With r2SCAN+rVV10, we obtain for In2Ga3AlSb2As4 [Cm] (remark: doubtful: it includes the strain energy of another functional's geometry) a formation energy of -0.32 eV per atom.

Calculations on CdHgSe$_{2}$ [P3m1] with DFT (PBEsol) yield a formation energy of -0.37 eV per atom.